DFT results

Ag4Y3SbO4S4 in I4mm | GGA-PBEsol | V/N 16 Å³/atom
ZrVSb in #139 | DFT-LDA | density of states N(E) averaged over approximately E$_F$ ± 0.2 eV 0.625 states/eV per atom
NbMoSeTe3 in P-6m2, -0.75% uniaxial strain along [1-100] | BEEF-vdW | density of states N(E) averaged over approximately E$_F$ ± 0.4 eV 0.627 states/eV per atom | strain-induced change in total energy 0.447 meV per atom | stress along the uniaxial loading direction (positive for tension) -0.660 GPa
In$_2$O$_3$ in #60 | HSE06@PBE | computed min. direct gap 2.405 eV; vs measured: In2O3 (cubic, Ia-3): band gap 2.8 eV (direct)
TiTaCo$_3$Ag in #160 | GGA-PBEsol | V/N 13 Å³/atom
Ba3ScMn2O9 in P-3m1 | GGA-PBEsol | density of states N(E) averaged over approximately E$_F$ ± 0.4 eV 0.524 states/eV per atom | highest spin magnetic moment among all atomic sites 2.189 Bohr magnetons
Ru$_3$Ag$_2$Co$_7$ in #156 | GGA-PBEsol | density of states N(E) averaged over approximately E$_F$ ± 0.4 eV 0.984 states/eV per atom | spin polarisation of the electronic states near the Fermi level -31.46 % | highest spin magnetic moment among all atomic sites 1.766 Bohr magnetons
Fe$_6$AlGaB in #174, FM | GGA-PBEsol | V/N 11 Å³/atom
BaSi$_7$P$_{10}$ in #1, +1.6% (001) biaxial strain, out-of-plane dimension fixed | GGA-PBEsol | strain-induced change in total energy 4.464 meV per atom | mean in-plane stress (negative in compression) 2.229 GPa
Fe$_4$IrPdGe$_2$ in #115 | OFR2 (remark: doubtful: it includes the strain energy of another functional's geometry) | enthalpy of formation -0.1 eV/atom
S in #139, external pressure of 2 GPa | optPBE-vdW | computed bandgap 0.0 eV; vs measured: S (orthorhombic, Fddd) at ambient pressure: band gap 2.6 eV
Sr$_4$Zn in #139, +2.4% (100) biaxial strain, out-of-plane dimension fixed | r2SCAN meta-GGA | density of states N(E) averaged over approximately E$_F$ ± 0.2 eV 1.046 states/eV per atom | strain-induced change in total energy 7.092 meV per atom | mean in-plane stress (negative in compression) 0.956 GPa
Sc$_2$Au$_2$Cd$_3$ in #166, biaxial ε$_∥$ = -1.2%, (0001) plane | GGA-PBEsol | V/N 20 Å³/atom
RbLiPbF$_6$ in #149 | PET-MAD-S 1.6 (machine-learned potential) | enthalpy of formation -2.6 eV/atom
CdHfO$_3$ in #146, 88% unlike-species pairs, R3 ordering | r2SCAN meta-GGA | V/N 13 Å³/atom
Pd$_6$Si in #123, external pressure of 6 GPa | r2SCAN meta-GGA | a 3.875 Å | lattice parameter c 6.814 Å | D$_{calc}$ 10.82 g/cm3 | avg. NN distance r$_{NN}$ 2.491 Å | shortest Pd nearest-neighbour distance 2.391 Å | d$_{max}$ from Pd to its first coordination shell 2.788 Å